DFT results

| compound | symmetry | system | theory | remark | surface energy [J/m2] |
|---|---|---|---|---|---|
| Ta9Ir8AuGa2Ge7 | I-4m2 | (107) face | r²SCAN | may be polar | 2.29 |
| cubic SrTiO3 | Pm-3m | (210) surface | r²SCAN | - | 1.26 |
| BiSc4Si2O4 | I4/mmm | (103) face | r²SCAN | - | 0.90 |
| Zr7N6F2 | P-3m1 | (0001) surface | r²SCAN | - | 0.04 |
| ZnGa2SnN4 | Pc | (110) face | r²SCAN | may be polar | 1.70 |
| InAl4Bi2Sb3 | I-4m2 | (001) surface | r2SCAN+rVV10 | - | 0.56 |
| InTe | Fm-3m | (111) surface | r²SCAN | - | 0.25 |
| Li2Ag | P6/mmm | (21-31) face | PBEsol | perhaps lowered by a distortion | 0.72 |
| MgAl2SiAs4 | I-4 | (100) face | r2SCAN+rVV10 | - | 1.04 |
| Ta2WSi6 | I4/mmm | (103) face | r2SCAN+rVV10 | - | 2.51 |
| Sc2WOs3 | P6_3/mmc | (20-21) face | LDA | - | 2.90 |
| SnGeSiO6 | P312 | (11-20) face | r²SCAN | - | 1.57 |
| YBr2 | I4/mmm | (107) face | r2SCAN+rVV10 | - | 0.30 |
| Ga3AsS3 | Pmn2_1 | (100) face | r2SCAN+rVV10 | - | 0.60 |
| Ti2Ni | Fd-3m | (311) face | r²SCAN | - | 2.21 |
| ZnSn7O8 | R3 | (10-11) face | r2SCAN+rVV10 | - | 0.57 |
| Zn4Si8O17(BO3)2 | P1 | (011) face | r²SCAN | may be polar | 1.12 |
| Sr2MgTeO6 | C2/m | (100) face | r²SCAN | - | 1.44 |
| AlTaO4 | P2/c | (010) face | r²SCAN | - | 1.17 |
| NaBaBr3 | Pnma | (100) surface | r²SCAN | - | 0.27 |
| Hf2TiPt3Zn3 | Cmcm | (010) face | PBEsol | - | 1.84 |
| Sn2GeO6 | P4_2/mnm | (110) face | r²SCAN | - | 1.22 |
| MgAl2Te4 | I-4 | (101) face | r2SCAN+rVV10 | - | 0.58 |
| Be4ZnSiC4 | P-4m2 | (101) face | r²SCAN | - | 0.96 |